Formula, Symmetry, Case, Theory, Remark, Electron affinity [eV]
GaB3N3P(11-20), "P3m1, trigonal", 5.8 Å film, DFT (PBEsol), -, 4.0
Mg5Se4Te(100), "I-4m2, tetragonal", 8.6 Å film, DFT (PBEsol), -, 3.5
Mg3H4Si2O9, P31m, "sheet, 2 layers", r2SCAN+D3(BJ), doubtful, 0.5
α-quartz GeO2, P3121, "(10-11) surface, 3.4 Å film", HSE06 hybrid DFT, -, 5.7
BaAg2SnS2Se2, C2, "(100) surface, 4.1 Å film", HSE06 hybrid DFT, -, 3.4
Li2HfCl6, -, "Br_Cl in a sheet, 1 in 24", HSE06 hybrid DFT, -, 3.4
In3Al2N3P2(010), "Cm, monoclinic", 7.2 Å film, r2SCAN+rVV10, -, 4.1
eta-UO3(100), -, 5.2 Å film, HISS, -, 4.3